Task: estimate the r2SCAN+rVV10 result for amorphous 32.5In2O3–51.7SnO2–15.9SiO2 (mol%) (remark: a learned potential made the glass).
Answer: mass per unit volume 6.240 g/cm³, Young's modulus 112 GPa, average number of nearest neighbors per cation 5.53, mean bond distance 2.071 Å and per-atom formation energy -1.92 eV atom⁻¹

Task: estimate the r2SCAN+rVV10 result for amorphous 72.3In2O3–21.4ZnO–6.2Al2O3 (mol%) (remark: a learned potential made the glass).
Answer: mass per unit volume 6.560 g/cm³, Young's modulus 106 GPa, average number of nearest neighbors per cation 5.37, mean bond distance 2.123 Å and per-atom formation energy -1.85 eV atom⁻¹